DFT results

We ran DFT-PBEsol on Hf substituting for Y in YPtSi in Pnma (1 in 8) and found that its substitution energy E_sub is 0.6 eV.